Calculated properties

At the r2SCAN level, Pd₂PaLiAs₂ [P-3m1] shows a mean electron mass of 1.90 m_e.

According to r2SCAN+rVV10, C20H18O [P-1] has a mean electron mass of 8.70 m_e.

At the r2SCAN level, Ir₂Ba₃O₉ [R-3c] shows a mean electron mass of 13.00 m_e.

At the r2SCAN+rVV10 level, Pb4GeTeS4 [R3m] shows a mean electron mass of 0.21 m_e.

At the r2SCAN+U level, orthorhombic perovskite calcium manganite shows a mean electron mass of 0.61 m_e.

At the r2SCAN+rVV10 level, Tl3Pm2ErTe6 [C2/m] shows a mean electron mass of 0.62 m_e.

At the r2SCAN level, NaRbSO₄ [P2₁/m] shows a mean electron mass of 0.51 m_e.

According to r2SCAN+rVV10, C₁₅H₁₅ClN₄O₄ [P-1] has a mean electron mass of 26.00 m_e.

At the r2SCAN+rVV10 level, BiSrK [Pnma] shows a mean electron mass of 0.17 m_e.

According to r2SCAN, CsYN₄H₈ [C2/c] has a mean electron mass of 0.49 m_e.

According to r2SCAN, PaLiCSe [R-3m] has a mean electron mass of 1.30 m_e.

At the r2SCAN+rVV10 level, PaHSe₂ [R3m] shows a mean electron mass of 4.80 m_e.

According to r2SCAN+rVV10, C₃₄H₂₀F₄O₂ [P-1] has a mean electron mass of 4.80 m_e.

According to r2SCAN+U+rVV10, FeAgCl₃ [C2/m] has a mean electron mass of 2.70 m_e.

According to r2SCAN+U, TiCrLaRaO₆ [F-43m] has a mean electron mass of 1.00 m_e.

According to r2SCAN+rVV10, Ca₄AsTe₂Br [P2/m] has a mean electron mass of 0.41 m_e.

At the r2SCAN+U+rVV10 level, Mo2OF8 [C2/m] shows a mean electron mass of 2.30 m_e.

At the r2SCAN+rVV10 level, TaRb₃Te₂S₂ [Fmm2] shows a mean electron mass of 1.10 m_e.

According to r2SCAN+rVV10, YHoK₂Se₄ [P2/m] has a mean electron mass of 0.55 m_e.

At the r2SCAN+rVV10 level, SbSI [Pnma] shows a mean electron mass of 0.50 m_e.

According to r2SCAN+rVV10, C₅H₈F₄N₂O [C2/c] has a mean electron mass of 3.40 m_e.

At the r2SCAN+rVV10 level, ZnCeBa₂Se₅ [Cmc2₁] shows a mean electron mass of 26.00 m_e.

At the r2SCAN level, Cs2Th(AsO4)2 [I41/amd] shows a mean electron mass of 0.57 m_e.

According to r2SCAN+U, HfCoSr₂O₆ [Fm-3m] has a mean electron mass of 3.40 m_e.